Sr2Pt5Ge4 (Fmmm, no. 69) by DFT (r2SCAN) → states at the Fermi level per eV per atom of its element (Sr 4d) 0.34, states at the Fermi level per eV per atom of its element (Pt 5d) 0.35, states at the Fermi level per eV per atom of its element (Ge 4s) 0.048, states at the Fermi level per eV per atom of its element (Ge 4p) 0.45
HfZrTiNiPd3As4 (Pm) by hybrid DFT (HSE06) → calculated band gap 0.00 eV
RbTlAgCl6 (C2, no. 5) by r2SCAN+rVV10 shifted to the HSE06 gap → refractive index at 589 nm (at 33° from c) 1.87, refractive index at 589 nm (at 39° from a) 2.13, refractive index at 589 nm (nearly perpendicular to the ac plane) 2.19
C16H8Cl2N6NiO4 (P-1, no. 2) by r2SCAN+rVV10 → gap slope with pressure -122 meV/GPa, calculated gap slope with log volume 2.68 eV, calculated least direct gap slope with log volume 2.45 eV, log moment slope with log volume -0.01, hydrostatic bulk modulus 22.0 GPa